DFT results

Cd on Ga's site next to Fe on Ga's site in wurtzite GaN (P63mc) (charge -1, spin 5/2, about Cs symmetry, nucleus: Fe with 4 N at 1.90 to 1.99 Å, part of the defect and with the most spin) was studied in r2SCAN on HSE06 geometries (remark: transition-metal guests' couplings missed their lab check; the orbital term is left out, and may be large), where its isotropic component of the ⁵⁷Fe A tensor equals -10.7 MHz and its anisotropic ⁵⁷Fe hyperfine coupling constant b (A∥ = a + 2b) equals -0.22 MHz.